{"compound": "Si at the Σ5 (001) twist grain boundary in fcc Ir", "system": "substituting for Ir, 2.71 solute atoms per nm²", "method": "r2SCAN", "shortest Si–Ir interatomic distance [Å]": 2.34, "Bader charge on the silicon solute [e]": 1.30, "normal expansion relative to the clean grain boundary [Å]": -0.07}